Calculated properties

perovskite BaZrO3 with 1 In for Zr and 1 interstitial H in 8 formula units, lowest arrangement found, stress-free, space group Pm, pseudocubic axes a ≤ b ≤ c by PBEsol on r2SCAN+rVV10 geometries (remark: not checked against measurements) → average BEC of H along a 0.61 e, bb component of the Born effective charge tensor averaged over H sites 0.76 e, mean Born effective charge Z*cc of H 0.36 e